HSE06 gives PdAg (space group P4/mmm, No. 123) (3/3 superlattice) a DOS near E_F (about ±0.4 eV) of 0.592 states/eV per atom.

optPBE-vdW predicts that Zn3Ag3Au3ZrHf2 (space group Imm2, No. 44) has a DOS near E_F (about ±0.4 eV) of 0.424 states/eV per atom and a ΔE_mix vs. F-43m HfAuAgZn and F-43m ZrAuAgZn of -0.485 meV/atom.

r2SCAN predicts that Al3WTi2 (space group P2/m, No. 10) has a DOS near E_F (about ±0.4 eV) of 0.578 states/eV per atom and a highest phonon frequency at q = 0 for the cell used in the calculation of 364.1 cm^-1.

LDA predicts that GaAu2Ta (space group Cmmm, No. 65) has a DOS near E_F (about ±0.4 eV) of 0.496 states/eV per atom.

PBEsol gives Al6Ga3ZrHf2 (space group Fmmm, No. 69) (at 4 GPa) a DOS near E_F (about ±0.4 eV) of 0.307 states/eV per atom.

r2SCAN+rVV10 predicts that AuPd (space group R-3m, No. 166) has a DOS near E_F (about ±0.4 eV) of 0.765 states/eV per atom.

PBEsol predicts that CrVMoNbC2 (space group P4mm, No. 99) has a DOS near E_F (about ±0.4 eV) of 0.596 states/eV per atom, a highest phonon frequency at q = 0 for the cell used in the calculation of 710.6 cm^-1 and a ΔE_mix vs. P4mm NbMoCr2C2 and P4mm NbMoV2C2 of -26.25 meV/atom.

HSE06 gives Pd3Zn (space group R-3m) a DOS near E_F (about ±0.4 eV) of 0.663 states/eV per atom.